DFT results

Ni_Ta in ε-TaN(10-11) (N termination, site depth 0.9 Å)
functional: BEEF-vdW on rescaled rev-vdW-DF2 geometries
remark: the same calculation in rev-vdW-DF2 missed its lab check on pure metals; a host atom moved far off its site
substitutional formation energy referenced to ferromagnetic solid Ni and to solid Ta: 1.83 eV
energy of segregation from the corresponding site 3.3 Å deep to this site (negative if favorable): -1.23 eV